DFT results

Ni9Si2Sb in P4/mmm | LDA | density of states within about 0.4 eV of the Fermi energy: 0.570 states/eV per atom
Zr2S3 in C2/m, neutral S vacancy (site 2 of 2), 30-atom supercell | r2SCAN | density of states within about 0.4 eV of the Fermi energy: 0.379 states/eV per atom
Fe5Ga3 in Cmmm | BEEF-vdW | density of states within about 0.4 eV of the Fermi energy: 0.819 states/eV per atom | spin polarisation near the Fermi level: -54.58 % | maximum atom-resolved spin moment: 2.166 μB
Ta3Mo5 in I4mm, substitutional Ti impurity at the Ta site (next to 8 Mo and 6 Ta), 1/12 substitution | r²SCAN+SOC | density of states within about 0.4 eV of the Fermi energy: 0.554 states/eV per atom
Y2Pt4Ge3Si in P-4m2 | optB88-vdW | density of states within about 0.4 eV of the Fermi energy: 0.479 states/eV per atom
Co3Si in P6_3/mmc, substitutional Cd impurity at the Co site, 1/18 substitution | r²SCAN+rVV10 | density of states within about 0.4 eV of the Fermi energy: 1.081 states/eV per atom
Co3In in Pm-3m | r2SCAN | density of states within about 0.4 eV of the Fermi energy: 1.171 states/eV per atom | spin polarisation near the Fermi level: -72.36 % | maximum atom-resolved spin moment: 1.786 μB
Ti6NO in P-31c, neutral O vacancy, 64-atom supercell | HSE06 | density of states within about 0.4 eV of the Fermi energy: 0.363 states/eV per atom
Sc2ZrZn in P4/mmm, neutral Zr antisite on the Zn site, 32-atom supercell | HSE06 | density of states within about 0.4 eV of the Fermi energy: 0.917 states/eV per atom
BaAu2SnSb in I-4m2, neutral Sb vacancy, 25-atom cell | optB88-vdW | density of states within about 0.4 eV of the Fermi energy: 0.459 states/eV per atom
RuRh7Pt4 in P-3m1, substitutional Au impurity at the Rh site (site 4 of 4), doped with 14.3% gold | r²SCAN+SOC | density of states within about 0.4 eV of the Fermi energy: 1.291 states/eV per atom
Fe2AlGe in Pm-3m, neutral He interstitial, 32-atom supercell | PBEsol | density of states within about 0.4 eV of the Fermi energy: 0.793 states/eV per atom